At the RPBE on rescaled rev-vdW-DF2 geometries level, substitutional W at the Ni site 5.0 Å below the Ni/Si-terminated NiSi(010) surface (axes b < a < c) (remark: the same calculation in rev-vdW-DF2 missed its lab check on pure metals) shows a ΔE for host + W(s) → host with W replacing one Ni + Ni(s, ferromagnetic) of 2.05 eV.
At the rev-vdW-DF2 level, molybdenum incorporated at one lattice site of the silicon plane that terminates the (112) surface of tetragonal MoSi₂ (remark: this method missed its lab check on pure metals) shows a substitution energy E_sub (Mo on the Si site, elemental solid reference states) of 2.09 eV and a ΔE_seg (this site minus the equivalent site at 4.4 Å depth) of -0.15 eV.